{"compound": "MnCoNi6", "space_group": "R-3m", "system": "at 8 GPa", "method": "MEAM (force field)", "volume per atom [Å³/atom]": 10.7}
{"compound": "Al3GaInP5", "space_group": "Imm2", "method": "PBE+D4", "m_e* [mₑ]": 0.37}
{"compound": "SnSeTe", "system": "nanosheet", "method": "DFT (LDA)", "mean density of states in a window of roughly ±0.2 eV centred on E_F [states/eV per atom]": 0.406}
{"compound": "Ti3GeO8", "space_group": "Cmmm", "system": "under biaxial strain of +2.4% in the (010) plane", "method": "DFT-PBE", "distance from germanium to the furthest atom in its first coordination sphere [Å]": 2.026, "perpendicular strain ε_⊥ along the (010) normal [%]": -0.782}
{"compound": "TaWCSi", "space_group": "R3m", "method": "PET-OMAD-S (machine-learned potential)", "remark": "without LO-TO splitting", "top zone-centre optical mode [cm-1]": 687}
{"compound": "CuCo6", "space_group": "R-3m", "system": "under biaxial strain of -1% in the (0001) plane", "method": "CHGNet 0.3.0 (machine-learned potential)", "energy relative to the unstrained structure [meV atom⁻¹]": 2.140, "direction-averaged in-plane stress σ_ip (positive for tension) [GPa]": -3.011}
{"compound": "HgCd3Se4", "space_group": "P3m1", "method": "DFT-PBEsol", "remark": "without LO-TO splitting", "top zone-centre optical mode [cm-1]": 191}
{"compound": "Zr3SnS8", "system": "sheet", "method": "DFT-PBE", "workfunction [eV]": 6.70}
{"compound": "BN", "space_group": "P63/mmc", "method": "DFT (LDA)", "wavenumber of the lowest-lying optical phonon at the Brillouin zone centre (negative if imaginary) [cm-1]": 37.54}
{"compound": "TaTi3Si8", "space_group": "Cm", "method": "DFT-PBE", "mass density [g/cc]": 5.239, "average nearest-neighbour interatomic distance [Å]": 2.506, "a [Å]": 7.093, "b-axis lattice constant [Å]": 7.203, "unit-cell edge length c [Å]": 7.042, "conventional-cell β [deg]": 104.6}
{"compound": "L10 PdFe", "system": "under 7.5 GPa", "method": "MEAM (force field)", "wavenumber of the lowest-lying optical phonon at the Brillouin zone centre (negative if imaginary) [cm-1]": 142.6}
{"compound": "Co8La3B2Si4", "space_group": "Fmmm", "method": "DFT-PBE", "formation energy per atom [eV/atom]": -0.56}